{"compound": "Co2Ti3", "space_group": "P4/mmm, #123", "method": "r²SCAN", "volume [Å³ per atom]": 14}
{"compound": "TlCsSiS3", "space_group": "P-1, #2", "method": "r2SCAN+rVV10", "mean Bader charge (Cs) [e]": 0.83, "mean Bader charge (Tl) [e]": 0.60, "mean Bader charge (Si) [e]": 2.68, "mean Bader charge (S) [e]": -1.37}
{"compound": "K4Y3InS8", "space_group": "R-3m", "method": "r2SCAN+rVV10", "electron density of states mass [m_e]": 0.39, "effective density of conduction states at 300 K [per cm³]": 6.1e+18, "distance to the next conduction band [eV]": 1.11, "hole mass [m_e]": 1.1, "hole density of states mass [m_e]": 1.9, "effective density of valence states at 300 K [per cm³]": 6.7e+19}
{"compound": "ScCrIr4Ga2", "space_group": "P4/mmm", "method": "r²SCAN", "states at the Fermi level per eV per atom of its element (Sc 3d)": 0.13, "states at the Fermi level per eV per atom of its element (Cr 3d)": 0.44, "states at the Fermi level per eV per atom of its element (Ir 5d)": 0.41, "states at the Fermi level per eV per atom of its element (Ga 4s)": 0.012, "states at the Fermi level per eV per atom of its element (Ga 4p)": 0.11}
{"compound": "BiMgSrF", "space_group": "P4/nmm, #129", "method": "r2SCAN+rVV10", "quadrupole coupling size (Mg) [MHz]": 0.122, "highest NQR line (Mg) [MHz]": 0.037, "field gradient Vzz (Bi) [×10²¹ V/m²]": 8.00, "field gradient's asymmetry (Bi)": 0.00, "quadrupole coupling size (Bi) [MHz]": 81.6, "highest NQR line (Bi) [MHz]": 13.6}
{"compound": "Mo3Nb2", "space_group": "I4/mmm, #139", "method": "r²SCAN", "colour CIELAB (L*)": 82, "colour CIELAB (a*)": 1, "colour CIELAB (b*)": 0.00, "colour CIELAB (C*)": 1}
{"compound": "Rh2Nb6Ta", "space_group": "C2/m, #12", "method": "r²SCAN", "states at the Fermi level per eV per atom of its element (Ta 5d)": 0.88, "states at the Fermi level per eV per atom of its element (Nb 4d)": 0.63, "states at the Fermi level per eV per atom of its element (Rh 4d)": 0.51}
{"compound": "FeCuKS2", "space_group": "I-4m2, #119", "method": "r²SCAN", "volume [Å³ per atom]": 20}
{"compound": "Sn2PtIr", "space_group": "Pmma, #51", "method": "r²SCAN", "absorption of a small sphere in water (400 to 700 nm) [μm²/μm³]": 19, "absorption of a small sphere in water (700 to 1350 nm) [μm²/μm³]": 7.4}
{"compound": "GaCuLa3", "space_group": "P21/m, #11", "method": "r²SCAN", "electrons per atom (filled shells, La 5d)": 2.3, "band centre from the Fermi level (filled shells, La 5d) [eV]": -1.51, "electrons per atom (filled shells, La 4f)": 0.1, "band centre from the Fermi level (filled shells, La 4f) [eV]": -1.08, "electrons per atom (filled shells, Cu 3d)": 9.7, "band centre from the Fermi level (filled shells, Cu 3d) [eV]": -2.95}
{"compound": "Na4Sc3TcO8", "space_group": "R-3m", "method": "r²SCAN", "electron mass (in the ab plane) [m_e]": 6.2, "electron mass (along c) [m_e]": 5.6}
{"compound": "CuMn2V3P6O24", "space_group": "P1, #1", "method": "r2SCAN+U", "mean Bader charge (Cu) [e]": 1.40, "mean Bader charge (Mn) [e]": 1.64, "mean Bader charge (V) [e]": 2.32, "mean Bader charge (P) [e]": 3.90, "mean Bader charge (O) [e]": -1.46}